First-principles data

compound & system & theory & remark & result \\
\hline
unsupported 5-cation-layer Hf0.5Zr0.5O2 (111) slab cleaved from the centrosymmetric orthorhombic Pbcn phase & indexing cell 4.9 × 5.7 × 5.2 Å, alternate-plane Hf/Zr order, substitution per face: 2 NH for O per 48 Å² & PBEsol on r²SCAN+rVV10 geometries & not checked against measurements; it may have no barrier to the lower form; only metastable & surface energy σ (mean of both faces, relative to the crystal and free NH3 and H2O at 0 K) 2.05 J/m²; energy with respect to the bulk monoclinic (P21/c) phase and isolated NH3 and H2O molecules at 0 K 763.9 meV per cation \\
isolated slab with 16 metal-atom layers built from bulk P42/nmc ZrO2 in the (112) orientation & bare slab, Miller indices for a 3.6 × 3.6 × 5.2 Å cell & r²SCAN+rVV10 & not checked against measurements; it may have no barrier to the lower form; only metastable & surface energy σ (mean of both faces) 1.91 J/m²; energy measured from that of the bulk P21/c monoclinic structure 336.0 meV per cation; excess energy over the most stable geometry identified for the same slab 27 meV per cation; magnitude of the vacuum potential step across the slab 0.01 eV \\
unsupported ultrathin film of rutile-phase GeO2 (P42/mnm) consisting of 6 cation planes parallel to (101) & 2×1 cell, 1 × (O → 2 F) on each face, 46 Å² cell & r²SCAN on r²SCAN+rVV10 geometries & not checked against measurements & surface energy σ (mean of both faces, relative to the crystal and free HF and H2O at 0 K) 1.18 J/m²; energy relative to the bulk rutile (P42/mnm) phase and free HF and H2O at 0 K 285.1 meV per cation; ΔE per O → 2 F exchange vs. the bare slab (HF in, H2O out, negative if favorable) -1.759 eV; magnitude of the vacuum potential step across the slab 0.00 eV \\
CoSi2 & (597) face, fluorite structure, unreconstructed, stoichiometric, vicinal to (111), terraces terminated by a complete Si-Co-Si trilayer, second most stable edge termination in PBEsol at mid-range chemical potentials, lowest-coordinated atom 5-fold Si & r²SCAN+rVV10 on rescaled PBEsol geometries & not checked against measurements & surface energy σ 2.24 J/m² \\